Calculated properties

PBEsol (partly with r²SCAN force constants) + T-matrix and Boltzmann transport gives a Mg dopant on a C site in 3C-silicon carbide (defect charge +4, off-center Mg resembling an interstitial next to a vacancy, scattering by free carriers excluded, 1e20 defects per cm³) (remark: the same calculation in r2SCAN missed its lab check on dopants that give free carriers; from a small supercell, whose images affect the defect strongly) an average phonon-defect relaxation rate 1/τ at 2 THz, mass mismatch only of 0.015 ns⁻¹, an average phonon-defect relaxation rate 1/τ at 3 THz, mass mismatch only of 0.082 ns⁻¹, an average phonon-defect relaxation rate 1/τ at 4 THz, mass mismatch only of 0.29 ns⁻¹, an average phonon-defect relaxation rate 1/τ at 6 THz, mass mismatch only of 2.2 ns⁻¹, an average phonon-defect relaxation rate 1/τ at 8 THz, mass mismatch only of 11 ns⁻¹ and an average phonon-defect relaxation rate 1/τ at 12 THz, mass mismatch only of 6.4 ns⁻¹. PBEsol (partly with r²SCAN force constants) + T-matrix and Boltzmann transport predicts that H on a lattice site in diamond (carbon) (neutral, off-center H, 1 unpaired electron, defect concentration 1×10²⁰ cm⁻³) (remark: the same calculation in r2SCAN missed its lab check; leaves out scattering by the defect's spin or reorientation; from a small supercell, whose images affect the defect strongly) has an average phonon-defect relaxation rate 1/τ at 4 THz, mass mismatch only of 0.036 ns⁻¹, an average phonon-defect relaxation rate 1/τ at 6 THz, mass mismatch only of 0.18 ns⁻¹, an average phonon-defect relaxation rate 1/τ at 8 THz, mass mismatch only of 0.54 ns⁻¹, an average phonon-defect relaxation rate 1/τ at 12 THz, mass mismatch only of 2.6 ns⁻¹, an average phonon-defect relaxation rate 1/τ at 16 THz, mass mismatch only of 9.2 ns⁻¹ and an average phonon-defect relaxation rate 1/τ at 24 THz, mass mismatch only of 39 ns⁻¹. r²SCAN + T-matrix and Boltzmann transport gives a Fe dopant on a Ga site in monoclinic gallium(III) oxide (uncharged, at the octahedral gallium position, 5 unpaired e⁻, 1×10²⁰ defects per cm³) (remark: this method missed its lab check; leaves out scattering by the defect's spin or reorientation; the change in the bonds probably reaches beyond the atoms calculated; the longest shear waves are probably too slow) an average phonon-defect relaxation rate 1/τ at 1 THz, mass mismatch only of 0.0031 ns⁻¹.